Within rVV10, Ta2Sn2S7Se (space group #156) (uniaxially strained by -1.5% along [11-20]) is found to have a V/N of 22.0 Å^3/atom.